RPBE//r²SCAN+rVV10 run on pristine α-quartz SiO₂(0001) reconstructed to close the surface with siloxane bridges, reaction AlMe3 → AlMe2* + Me* (dissociative adsorption), in-plane supercell area of 1.44 nm² (remark: r2SCAN+rVV10 missed its lab check on barriers; another bond may react more easily; may be largely strain) finished: reverse activation barrier E_a,r = 0.01 eV
RPBE//r²SCAN+rVV10 run on (NH₂ + H)/Si(100)-(2×1) (one pair on each dimer, every NH₂ on the same side of the row), etch step (*Si)2(*SiH)Si(NH2) + HBr(g) → (*Si)2(*SiH)SiBr + NH3(g) (HBr replacing NH2), simulation cell of 1.18 nm² (remark: r2SCAN+rVV10 missed its lab check on barriers; a higher saddle may lie on the way; a lower path may exist; the saddle covers only a later part of the step; the saddle covers only part of the step) finished: backward barrier from the surface-bound products = 0.48 eV
HISS run on O vacancy near the HfO₂/SiO₂/Si₀.₇₅Ge₀.₂₅(001) interface (Si₀.₇₅Ge₀.₂₅ strained to Si), 0.3 Å into the Si0.75Ge0.25 from interface 1, the upper (001) face of Si0.75Ge0.25 against SiO2, total charge 0, reaction: Si-Si + H2S → Si-SH + H-Si (remark: one path at one site in one model; an end point may not be fully relaxed; more than one step, with one saddle converged; the path dips below its end; not checked against measurements) finished: backward barrier = 0.71 eV
r²SCAN+rVV10 run on bare hexagonal La₂O₃(0001), etch step SOCl2(g) → Cl (on 2 La) + SOCl (on 1 La and 1 O), with the surface's La-O formed (SOCl2 breaking its S-Cl bond), simulation cell of 1.20 nm² (remark: not checked against measurements; a barrierless path may exist; the path starts from an adduct; the saddle covers only a later part of the step; the saddle covers only part of the step) finished: backward barrier = 1.50 eV
HISS run on near-interface Ge dangling bond with three Ge back-bonds at HfO₂/Ge(001), 0.7 Å into the Ge from interface 2, the lower (001) face of Ge against HfO2, total charge +1, reaction: Ge-H → bare Ge + H in a nearby bond (remark: one path at one site in one model; an end point may not be fully relaxed; the path dips below its end; a carrier stays in the bands, so the reacting atoms have another charge; not checked against measurements) finished: backward barrier = 0.39 eV, reaction energy ΔE_r (E_FS − E_IS) = 1.52 eV
HISS run on Si dangling bond bonded to two O atoms and one Si atom near the interface between SiO₂ and Si(001) in model 2, 0.9 Å into the amorphous SiO2 from interface 1, total charge 0, reaction: Si-F + H2O → Si-OH + HF (remark: one path at one site in one model; the products have a lower arrangement; not checked against measurements) finished: backward barrier = 1.06 eV, reaction energy ΔE_r (E_FS − E_IS) = 0.41 eV
HSE06-D3(BJ)//r²SCAN+rVV10 run on hydroxylated rutile-phase SnO₂(110) bearing 4.7 terminal and 4.7 bridging OH groups per nm², reaction O-H* + SnMe(NMe2)3 → O-Sn(NMe2)3* + CH4 (first ligand exchange), A = 1.29 nm² per surface cell (remark: r2SCAN+rVV10 missed its lab check on barriers; a barrierless path may exist; a lower path may exist; other bonds change too; sensitive to the slab's thickness) finished: backward barrier from the adsorbed products = 2.56 eV
HSE06-D3(BJ)//r²SCAN+rVV10 with a ωB97M-V cluster correction run on (101̄0)-oriented β-Si₃N₄ covered by NH₂ and NH species at respective areal densities of 4.5 and 4.5 per nm², etch step (*N)SiF3 + H2O(g) → *NH + SiF3(OH)(g) (H2O breaking the last Si-N back bond; once the site has reacted with 2 HF; the site also has a dative bond to *NH2), simulation cell of 1.32 nm² (remark: r2SCAN+rVV10 missed its lab check on barriers; a higher saddle may lie on the way; the by-product is still bonded) finished: backward barrier from the surface-bound products = 1.36 eV, overall activation barrier including desorption (largest uphill energy difference from any state to a later one) = 1.09 eV
RPBE//r²SCAN+rVV10 run on GaN(0001) with 3 F per 4 outermost Ga atoms, etch step *GaF2 + HF(g) → *GaF2-F + H (on 1 N) (HF splitting its H-F bond), surface area of 1.05 nm² per cell (remark: not checked against measurements; other bonds change too; the polar slab has an unscreened field; the product isn't quite the equation's) finished: barrier height for the reverse reaction = 0.64 eV
HSE06-D3(BJ)//r²SCAN+rVV10 with a ωB97M-V cluster correction run on hydrogen-terminated germanium (110) with one Ge-H bond per top-layer atom, etch step (*Ge)(*GeH)2GeF + HF(g) + NH3(g) → (*GeH)2GeF2 + *GeH + NH3(g) (HF breaking the Ge-Ge back bond, with NH3 as the proton's relay), simulation cell of 1.36 nm² (remark: r2SCAN+rVV10 missed its lab check on barriers; a higher saddle may lie on the way; a lower path may exist; the saddle covers only a later part of the step; the saddle covers only part of the step) finished: backward barrier from the surface-bound products = 1.09 eV
r²SCAN+rVV10 run on bare cubic TaN(100), distorted, reaction MoO2Cl* → MoO2* + Cl* (further dissociation; following MoO2Cl2 → MoO2Cl* + Cl*; the grafted Mo is bonded to one N and one Ta of the surface), A = 1.54 nm² per surface cell (remark: not checked against measurements; a higher saddle may lie on the way; its electronic state is in doubt; other bonds change too; the forward barrier counts from a state in which a bond has already changed; the ideal slab's distortion is peculiar to this cell; the saddle covers only a later part of the step; the saddle covers only part of the step; the saddle may be that of another motion; the starting surface has a lower form) finished: reverse activation barrier E_a(rev) = 0.34 eV
rev-vdW-DF2//r²SCAN+rVV10 run on a-InGaZnO₄ surface, OH coverage 6.9 nm⁻², reaction O-Hf(NMe2)3* + H2O → O-Hf(NMe2)2(OH)* + HNMe2 (co-reactant's ligand exchange; following O-H* + Hf(NMe2)4 → O-Hf(NMe2)3* + HNMe2; the grafted Hf is bonded to one O and one OH of the surface), A = 1.16 nm² per surface cell (remark: r2SCAN+rVV10 missed its lab check on barriers; a barrierless path may exist; a higher saddle may lie on the way; one patch of a glass that a learned potential made; other bonds change too; the saddle covers only a later part of the step; the saddle covers only part of the step) finished: backward barrier from the adsorbed products = 0.55 eV
r²SCAN+rVV10 run on threefold-coordinated Ga atom with one dangling bond and three N neighbours, near the interface between SiO₂ and the polar faces of GaN, 0.7 Å into the GaN from interface 1, the Ga face, (0001), of GaN against SiO2, total charge 0, reaction: among the atoms of Ga-H + H′2, a step that breaks Ga-O, Ga-H and H-H and forms Ga-H and H-H (remark: one path at one site in one model; a more direct path may be much lower; the products have a lower arrangement; not checked against measurements) finished: backward barrier = 0.24 eV
HISS run on O vacancy near the interface of orthorhombic HfO₂(100) on amorphous SiO₂, 1.8 Å into the orthorhombic HfO2 from interface 1, total charge 0, reaction: the O vacancy + H2 → 2 H on its cations (remark: one path at one site in one model; an end point may not be fully relaxed; more than one step, with one saddle converged; the path dips below its end; not checked against measurements) finished: backward barrier = 1.82 eV
rev-vdW-DF2//r²SCAN+rVV10 run on clean (010) face of beta-Ga₂O₃, etch step *OH + *OH → *O + H2O(g) (H2O forming from OH and a neighbouring OH; once the site has reacted with 2 HCl), simulation cell of 1.37 nm² (remark: not checked against measurements; a higher saddle may lie on the way; the initial surface may have a lower form; the saddle covers only a later part of the step; the saddle covers only part of the step; the surface is metastable, as it has a lower form) finished: backward barrier from the surface-bound products = 0.40 eV
HSE run on a Si dangling bond (backed by three Si) near the interface of HfSiO4 on Si(001), 0.5 Å into the Si from interface 2, the lower (001) face of Si against HfSiO4, total charge 0, reaction: Si• + H2O → Si-OH + H (remark: one path at one site in one model; the released atom ends up bonded, not free; an end point may not be fully relaxed; more than one step, with one saddle converged; not checked against measurements) finished: backward barrier = 1.11 eV
HISS run on dangling bond on an N atom bonded to two Si, near the Si₃N₄–Si(001) interface, 1.6 Å into the amorphous Si3N4 from interface 1, total charge 0, reaction: N-H → bare N + H in a nearby bond (remark: one path at one site in one model; the bonds that change differ from those named; the products have a lower arrangement; not checked against measurements) finished: backward barrier = 0.71 eV, reaction energy ΔE_r (E_FS − E_IS) = 1.89 eV
rev-vdW-DF2//r²SCAN+rVV10 run on otherwise saturated H/Si(110) surface, reaction PH2* + H* → PH* + H2(g) (elimination from an adsorbed fragment; the group's H leaves with the other site's H) at two bonded surface atoms (Ge-PH2 and Ge-H), in-plane supercell area of 1.25 nm² (remark: not checked against measurements; its electronic state is in doubt; the path's product lies well above the lowest) finished: backward activation energy from the adsorbed product complex = -0.06 eV
r²SCAN+rVV10 run on Ge dangling-bond defect of the Ge_2O≡Ge type near the interface of SiO₂ on Ge(001), 0.6 Å into the Ge from interface 1, total charge 0, reaction: Ge• + HCl → Ge-Cl + H (remark: one path at one site in one model; a route with other bond changes is lower; the released atom ends up bonded, not free; an end point may not be fully relaxed; may include a change elsewhere in the stack; more than one step, with one saddle converged; not checked against measurements) finished: backward barrier = 0.67 eV
HSE run on an O vacancy near the interface of Al2O3 on In0.5Ga0.5As(110), 0.3 Å into the amorphous Al2O3 from interface 1, the upper (110) face of In0.5Ga0.5As against Al2O3, total charge +1, reaction: H in the O vacancy → the vacancy + H on a nearby anion (remark: one path at one site in one model; may include a change elsewhere in the stack; the climb out of an intermediate well exceeds this barrier; more than one step, with one saddle converged; the products have a lower arrangement; not checked against measurements) finished: backward barrier = 0.10 eV
HISS run on O-Hf2 dangling bond near the amorphous-HfO₂/monolayer-MoS₂ heterointerface, 1.2 Å into the amorphous HfO2 from interface 1, total charge 0, reaction: O-H → bare O + H on a nearby anion (remark: one path at one site in one model; the products have a lower arrangement; not checked against measurements) finished: backward barrier = 0.32 eV, reaction energy ΔE_r (E_FS − E_IS) = 0.65 eV
r²SCAN run on regular O atom near the interface of SiO2 on 4H-SiC(1-100), 2.0 Å into the amorphous SiO2 from interface 1, total charge +1, reaction: among the atoms of H in a bond of the channel, a step that breaks C-H and forms O-H (remark: one path at one site in one model; a more direct path may be much lower; the products have a lower arrangement; not checked against measurements) finished: backward barrier = 1.42 eV
ωB97M-V//r²SCAN+rVV10 run on bare InAs(111)B-(2×2), reaction SiH4(g) → SiH3* + H* (dissociative adsorption) at two atoms of one trimer (bare As and bare As), A = 1.92 nm² per surface cell (remark: r2SCAN+rVV10 missed its lab check on barriers; other bonds change too) finished: reverse activation barrier E_a(rev) = 1.08 eV
HSE run on an N vacancy near the interface of Al2O3 on Al0.25Ga0.75N(0001), 6.1 Å into the Al0.25Ga0.75N from interface 2, the N face, (000-1), of Al0.25Ga0.75N against Al2O3, total charge +1, reaction: the N vacancy + H2 → 2 H on its cations (remark: one path at one site in one model; the H2 is bound to the site; more than one step, with one saddle converged; not checked against measurements) finished: backward barrier = 1.83 eV